Simulation summary

We ran ωB97M-V//r2SCAN+rVV10 on trichloro(cyclopentadienyl)hafnium adsorbed on a full inhibitor layer of butanethiol (bound by BuSH + OH* → C4H9S* + H2O; 3.3 per nm²) on amorphous HfO2 surface with an OH density of 6.7 nm⁻² (1.19 nm² of surface per supercell) (remark: not checked against measurements; includes a rearrangement of the surface; one patch of a glass that a learned potential made) and found that its adsorption energy of the intact molecule, negative when bound is -1.57 eV.
We ran HSE06-D3(BJ)//r2SCAN+rVV10 on MoOCl4 adsorbed on (101) surface of α-cristobalite SiO2 with an areal chlorine density of 4.9 nm⁻² (1.63 nm² of surface per supercell) (remark: not checked against measurements) and found that its adsorption energy of the intact molecule, negative when bound is -0.60 eV.
We ran r2SCAN+rVV10 on H2O adsorbed on a full inhibitor layer of benzenethiol (bound by PhSH → C6H5S* + ½ H2; 5.4 per nm²) on pristine Cu(111) (1.48 nm² of surface per supercell) (remark: this method missed its lab check on layers' densities and losses; includes a rearrangement of the surface) and found that its adsorption energy of the intact molecule, negative when bound is -0.05 eV.
We ran rev-vdW-DF2//r2SCAN+rVV10 on H2O adsorbed on a full inhibitor layer of 1-hexyne (bound by BuCCH → C6H9* + ½ H2; 6.3 per nm²) on pristine Ru(0001) (1.57 nm² of surface per supercell) (remark: r2SCAN+rVV10 missed its lab check on layers' densities and losses) and found that its adsorption energy of the intact molecule, negative when bound is -0.12 eV.
We ran rev-vdW-DF2//r2SCAN+rVV10 on Mo(CO)6 adsorbed on a full inhibitor layer of benzenethiol (bound by PhSH → C6H5S* + ½ H2; 2.0 per nm²), less one molecule per cell, on pristine W(110) (1.48 nm² of surface per supercell) (remark: not checked against measurements; the adsorbed molecule has taken so much charge that it has all but reacted) and found that its adsorption energy of the intact molecule, negative when bound is -4.85 eV.
We ran RPBE//r2SCAN+rVV10 on bis(ethylcyclopentadienyl)manganese adsorbed on clean (100) surface of TiN (1.16 nm² of surface per supercell) (remark: not checked against measurements; crowded by its periodic images; the adsorbed molecule has a nearly broken bond; the gas's spin state is unsure) and found that its adsorption energy of the intact molecule, negative when bound is 0.62 eV.